tetragonal Mg1 Pt2 Ta1 (P4/mmm, No. 123) | r2SCAN meta-GGA | V/N 15.8 Å³/atom
cubic Rh1 Sb1 Ta6 (Pm-3, No. 200), periodic 1/1 multilayer | HSE06 hybrid DFT | near-Fermi-level density of states (DOS, window half-width ≈ 0.4 eV) 0.832 states/eV per atom